DFT results

Crystal; Space group; Functional; Remark; Bulk modulus [GPa]
SrTe2; I4/mcm; DFT (r2SCAN); -; 35
CoP2O6; P-31m; PET-OMat-S (machine-learned potential); not the ground state; 177
HRhS2; Pmn21; rVV10; -; 45
AlZr2Sn; I4/mmm; hybrid DFT (HSE06); -; 109
TiRu2Pt2Al3; P4mm; DFT (PBEsol); -; 215
SnSi7; R3; DFT (r2SCAN); -; 81
ScZr3Ga2; P-4m2; MACE-MPA-0 (machine-learned potential); -; 79
NaIn3P2S2; P-4m2; PET-OMAD-S (machine-learned potential); -; 46
Ni4In5Sn3; P-43m; DFT (PBEsol); -; 95
Mg3P2; P-3m1; DFT (r2SCAN); -; 67
Cd2Ag3; Immm; DFT (PBEsol); -; 101
CuHg2AlTe4; I-4; PET-MAD-S 1.6 (machine-learned potential); -; 46
TaVIr2; I-4m2; DFT (PBEsol); -; 298
MgAgPdAu; Pmmm; PET-OMAD-S (machine-learned potential); -; 121
ordered Hg0.75Zn0.25Se0.25Te0.75; Pmm2; DFT (PBEsol); -; 46
Al4NP3; R3m; optB88-vdW; -; 94
SrZn2AlGe; I4mm; hybrid DFT (HSE06); -; 57
Sr4BiMoH4; Cmmm; DFT (PBEsol); -; 34
Ga4P2AsSb; I-4; GFN1-xTB (tight binding); -; 63
LiGaSeS; I212121; DFT (PBEsol); -; 42
InPd; Pm-3m; PET-OMAD-S (machine-learned potential); -; 126
ordered CdS0.2Se0.8; I4/mmm; MACE-MPA-0 (machine-learned potential); -; 58
ScAgZnSn; Pmmm; PET-OMat-S (machine-learned potential); -; 74
LaRh2Si2P; I4/mmm; DFT (PBEsol); -; 121